According to ωB97M-V//ωB97X-D3(BJ), gaseous GaMe2(NEt2) (name: (diethylamido)dimethylgallium) (remark: not checked against measurements; the ion is at best metastable) has an adiabatic EA of -0.25 eV and an E(neutral) − E(anion) at the anion's equilibrium geometry of 0.58 eV. According to PBE0-D3(BJ)//ωB97X-D3(BJ), gaseous Mo(NtBu)2H (name: bis(tert-butylimido)hydridomolybdenum) (remark: not checked against measurements; a ground state's spin is unsure) has an adiabatic EA of 1.28 eV and an E(neutral) − E(anion) at the anion's equilibrium geometry of 1.82 eV. According to ωB97M-V//ωB97X-D3(BJ), gaseous CH3CH2CO (remark: not checked against measurements) has an adiabatic EA of 0.40 eV. At the PBE0-D3(BJ)//ωB97X-D3(BJ) level, gaseous MoCl(NH2) (name: amidochloromolybdenum) (remark: not checked against measurements; a ground state's spin is unsure) shows an adiabatic EA of 1.14 eV and an E(neutral) − E(anion) at the anion's equilibrium geometry of 1.63 eV. According to ωB97M-V//ωB97X-D3(BJ), gaseous MnO(OH)2 (name: dihydroxooxomanganese) (remark: not checked against measurements) has an adiabatic EA of 2.37 eV. At the r²SCAN-D4//ωB97X-D3(BJ) level, gaseous Rh(OMe) (name: methoxorhodium) (remark: not checked against measurements; a ground state's spin is unsure) shows an adiabatic EA of 1.11 eV. According to ωB97M-V//ωB97X-D3(BJ), gaseous C2H3O (SMILES [CH]1CO1) (remark: not checked against measurements) has an adiabatic EA of 0.50 eV. At the r²SCAN-D4//ωB97X-D3(BJ) level, gaseous PbMe4 (name: tetramethyllead) (remark: not checked against measurements; the ion is at best metastable) shows an adiabatic EA of -0.10 eV and an E(neutral) − E(anion) at the anion's equilibrium geometry of 1.00 eV. According to r²SCAN-D4//ωB97X-D3(BJ), gaseous O2CH (name: the neutral radical of the formato ligand) (remark: this method's mean absolute error is over its lab check's limit) has an adiabatic EA of 3.20 eV. At the r²SCAN-D4//ωB97X-D3(BJ) level, gaseous Zr(OiPr)4 (name: tetraisopropoxozirconium) (remark: not checked against measurements; the ion is at best metastable) shows an adiabatic EA of -0.29 eV and an E(neutral) − E(anion) at the anion's equilibrium geometry of 1.15 eV. According to ωB97M-V//ωB97X-D3(BJ), gaseous (CH3)2NCNCH(CH3)2 (remark: not checked against measurements) has an adiabatic EA of 1.02 eV. According to CCSD(T)//ωB97X-D3(BJ), gaseous SiH2MeCl (name: chloro(methyl)silane) (remark: the ion is at best metastable) has an adiabatic EA of -0.61 eV. At the CCSD(T)//ωB97X-D3(BJ) level, gaseous SeH(iPr) (name: hydrido(isopropyl)selenium) (remark: not checked against measurements; the ion is at best metastable) shows an electron affinity (adiabatic, anion in loosely held pieces) of -0.26 eV. At the B2GP-PLYP-D3(BJ)//ωB97X-D3(BJ) level, gaseous NiO (name: nickel monoxide) (remark: not checked against measurements; spin-contaminated; a ground state's spin is unsure) shows an adiabatic EA of 1.97 eV. According to ωB97M-V//ωB97X-D3(BJ), gaseous CoOCl2 (name: dichlorooxocobalt) (remark: not checked against measurements; the double hybrid and the other functionals disagree) has an adiabatic EA of 4.72 eV. At the ωB97M-V//ωB97X-D3(BJ) level, gaseous CH3CH2CHCH2CH2CH3 (remark: not checked against measurements; the ion is at best metastable) shows an adiabatic EA of -0.02 eV.